Computed values

formula & symmetry & theory & remark & mixing energy relative to Mg3CdO4 and Ca3CdO4 in the Cmmm structure [meV/atom] \\
\hline
ordered CaMg0.5Cd0.5O2 & Cmmm & LDA & doubtful: it includes the strain energy of another functional's geometry & 41.98 \\
CaMg2CdO4 & Cmmm & WC & doubtful: it includes the strain energy of another functional's geometry & 91.53 \\